First-principles data

Q: What does DFT-r2SCAN give for Zn₃₀SiTe₂₉ (space group P1, triclinic)?
A: The theoretical band gap is 0.00 eV.

Task: estimate the DFT-r2SCAN result for RbTlIn₆Ga₄O₁₆ (space group P2/m, monoclinic).
Answer: theoretical band gap 1.76 eV